r2SCAN+rVV10 run on KAg2InCl6 (#146) finished: mn* parallel to the (001) plane = 0.43 m_0, conduction-band effective mass along c = 0.50 m_0
r2SCAN run on K2TiSi3O9 (#146) finished: mn* parallel to the (001) plane = 47 m_0
r2SCAN+U+rVV10 run on MgMn3Cl8 (#166) finished: mn* parallel to the (001) plane = 1.7 m_0
r2SCAN run on ZnRhF5 (#15) finished: me* at 2° from c = 0.67 m_0, electron effective mass at 2° from the normal to the bc plane = 1.9 m_0, me* along b = 4.8 m_0
r2SCAN run on Gd3OsO7 (Amm2) finished: electron effective mass along the a axis = 0.52 m_0, me* along b = 2.1 m_0, conduction-band effective mass along c = 3.2 m_0
r2SCAN run on Ba2Mg2CuP3 (#194) finished: mn* parallel to the (001) plane = 0.59 m_0, conduction-band effective mass along c = 16 m_0
r2SCAN run on tetragonal ZrF4 finished: mn* parallel to the (001) plane = 3.5 m_0, conduction-band effective mass along c = 1.9 m_0
r2SCAN+rVV10 run on Nb3TeI7 (#186) finished: mn* parallel to the (001) plane = 2.1 m_0, conduction-band effective mass along c = 0.85 m_0
r2SCAN run on KMgIrH6 (#149) finished: mn* parallel to the (001) plane = 1.2 m_0, conduction-band effective mass along c = 0.80 m_0
r2SCAN+U run on CrSiF6 (#2) finished: conduction-band effective mass along c = 4.1 m_0, electron effective mass along the a axis = 9.3 m_0
r2SCAN+rVV10 run on CsLiSnBr6 (#149) finished: mn* parallel to the (001) plane = 1.3 m_0, conduction-band effective mass along c = 1.2 m_0
r2SCAN+rVV10 run on Sr3InP3 (#62) finished: me* along b = 0.16 m_0, electron effective mass along the a axis = 0.73 m_0, conduction-band effective mass along c = 2.1 m_0